DFT results

compound; system; theory; remark; quadrupole coupling C_Q of ⁷¹Ga [MHz]
amorphous-phase InGaZnO4; "Ga atom (bonded to 4 O; 3.22 Å from the defect) at interstitial H (charge -1; as H on metal; nearest metals Ga at 1.7 Å, Zn at 1.7 Å, Zn at 2.8 Å, Ga at 3.1 Å and Zn at 3.2 Å)"; LAK on r2SCAN geometries; "such values missed their lab check; a learned potential made the glass; usually not the lowest form at this charge"; 12.8